Formula & Space group & Functional & Average volume per atom [Å3/atom] \\
\hline
CdHgZn3S3Te2 & Cm & DFT (PBEsol) & 24.5 \\